According to GGA-PBEsol, niccolite (nickel monoarsenide) (-1% equibiaxial strain in (11-20)) has a (11-20) out-of-plane strain of 1.124 %.
At the GGA-PBEsol level, 2H-carborundum [P6_3mc] (-0.8% equibiaxial strain in (11-20)) shows a (11-20) out-of-plane strain of 0.283 %.
At the GGA-PBEsol level, w-boron nitride [P6_3mc] (-1.6% equibiaxial strain in (11-20)) shows a (11-20) out-of-plane strain of 0.372 %.